Computed values

| formula | case | theory | remark | log10[k(300 °C)/s⁻¹], starting from the adsorbed state | log10[k(400 °C)/s⁻¹], starting from the adsorbed state |
|---|---|---|---|---|---|
| α-cristobalite SiO2(101) with 4.9 single silanols per nm² | reaction O-SiH2I* + O3 → O-SiHI(OOOH)* (oxidant's insertion; following O-H* + SiH2I2 → O-SiH2I* + HI; the grafted Si is bonded to one O of the surface), 1.63 nm² cell | transition-state theory on r2SCAN+rVV10 | not checked against measurements; one determinant describes ozone poorly | 10.9 | 11.1 |